Computed values

Task: estimate the rev-vdW-DF2//r2SCAN+rVV10 result for AlMe2(OiPr) adsorbed on α-cristobalite SiO2(101) with 4.9 single silanols per nm² (coverage 0.61 per nm², intact) (remark: the same calculation in r2SCAN+rVV10 missed its lab check; counts from the monomer, though the vapour can be largely dimers).
Answer: energy of adsorption, negative when adsorption is favorable -1.46 eV